Computed values

Ba2SrLu4O9 [R32] | BEEF-vdW (remark: doubtful: it includes the strain energy of another functional's geometry) | formation energy referenced to the R32 phases of Ba₃Lu₄O₉ and Sr₃Lu₄O₉: 12.79 meV/atom